{"compound": "reaction WO2Cl2(g) + H2O(g) → W(s) + 3/2 O2(g) + 2 HCl(g)", "method": "r2SCAN+rVV10//rev-vdW-DF2", "remark": "this method missed its lab check, putting depositions too far uphill", "electronic energy change of the reaction, ΔE [eV]": 8.01, "reaction free energy at 200 °C with each gas at 1 bar [eV]": 6.92, "reaction free energy at 300 °C with each gas at 1 bar [eV]": 6.73, "reaction free energy at 400 °C with each gas at 1 bar [eV]": 6.55}
{"compound": "reaction Ru(hfac)2(CO)2(g) + 7/2 O2(g) → Ru(s) + 5 CF2O(g) + CO2(g) + 6 CO(g) + 2 HF(g)", "system": "hfac: hexafluoroacetylacetonate", "method": "RPBE//rev-vdW-DF2", "remark": "this method missed its lab check, putting depositions too far uphill", "electronic energy change of the reaction, ΔE [eV]": -9.96, "reaction free energy at 200 °C with each gas at 1 bar [eV]": -18.09, "reaction free energy at 300 °C with each gas at 1 bar [eV]": -19.65, "reaction free energy at 400 °C with each gas at 1 bar [eV]": -21.20}
{"compound": "reaction Ni(iPr-dad)2(g) + 4 H2(g) → Ni(s) + 2 CH3CHCH2(g) + 4 HCN(g) + 6 CH4(g)", "system": "iPr-dad: 1,4-diisopropyl-1,4-diazabutadiene", "method": "rev-vdW-DF2", "remark": "this method missed its lab check, putting depositions too far uphill", "electronic energy change of the reaction, ΔE [eV]": 2.76, "reaction free energy at 200 °C with each gas at 1 bar [eV]": -3.42, "reaction free energy at 300 °C with each gas at 1 bar [eV]": -4.66, "reaction free energy at 400 °C with each gas at 1 bar [eV]": -5.88}
{"compound": "MoSi2(s) formation via Mo(CO)6(g) + 4 Si2Cl6(g) → MoSi2(s) + 6 SiCl4(g) + 6 CO(g)", "method": "rev-vdW-DF2", "remark": "this method missed its lab check, putting depositions too far uphill", "electronic energy change of the reaction, ΔE [eV]": 3.32, "reaction free energy at 200 °C with each gas at 1 bar [eV]": -1.46, "reaction free energy at 300 °C with each gas at 1 bar [eV]": -2.36, "reaction free energy at 400 °C with each gas at 1 bar [eV]": -3.23}